{"formula": "orthorhombic (Pca2_1) ZrO2(001) ferroelectric capacitor with W(110) electrodes at zero bias", "case": "8 cation planes thick, bcc W strained to fit the film, abrupt single-domain model, polarization counted from cubic fluorite, with 1 O added for each outermost cation at its top interface, polarized toward the top interface", "xc": "PBEsol on r2SCAN+rVV10 geometries", "remark": "not checked against measurements; includes any change in the interface's reconstruction", "energy of the oxidized interface relative to the stoichiometric one (uncorrected, referenced to O2 at 0 K) [eV per O added]": -3.87}